strontium gallium nitride SrGaN in P4/nmm, (100) surface, slab thickness = 13.2 Å | PET-OMAD-S (machine-learned potential) | surface energy σ 0.92 J/m2
InLiO6Si2 pyroxene, (001) surface, slab thickness = 10.1 Å | mBEEF (remark: doubtful: it includes the strain energy of another functional's geometry) | surface energy σ 1.36 J/m2
nickel zirconium germanide Ni2Zr2Ge3 in Cmcm, (010) surface, slab thickness = 8.5 Å | LDA (remark: doubtful: it includes the strain energy of another functional's geometry) | surface energy σ 1.16 J/m2
Pd4P in I41/a, (001) surface, 11.1 Å film | PET-OMAD-S (machine-learned potential) | surface energy σ 1.71 J/m2
chromium nickel boride Cr2NiB2 in Immm, (100) surface, slab thickness = 10.6 Å | HSE06 (remark: doubtful: it includes the strain energy of another functional's geometry) | surface energy σ 4.07 J/m2
Al4As4SeZn in R3m, (11-20) surface, slab thickness = 6.0 Å | MACE-MPA-0+D3(BJ) (machine-learned potential) | surface energy σ 0.83 J/m2
BCsH4 in F-43m, (001) surface, slab thickness = 7.2 Å | LDA (remark: doubtful: it includes the strain energy of another functional's geometry) | surface energy σ 0.13 J/m2
intermetallic Nb2W in I4/mmm, (001) surface, slab thickness = 4.9 Å | r2SCAN+SOC | surface energy σ 2.58 J/m2
tantalum molybdenum oxide TaMoO4 in Cmmm, (100) surface, slab thickness = 3.5 Å | HISS (remark: doubtful: it includes the strain energy of another functional's geometry) | surface energy σ 0.82 J/m2
cesium mercury gallium selenide CsHg2GaSe4 in I222, (100) surface, slab thickness = 13.3 Å | SevenNet-0 (machine-learned potential) | surface energy σ 0.23 J/m2
intermetallic Zr3NbCu2 in P4/mmm, (101) surface, slab thickness = 9.3 Å | HSE12s (remark: doubtful: it includes the strain energy of another functional's geometry) | surface energy σ 1.92 J/m2
BGa3N3P in P3m1, (11-20) surface, slab thickness = 7.9 Å | MACE-MPA-0 (machine-learned potential) | surface energy σ 1.07 J/m2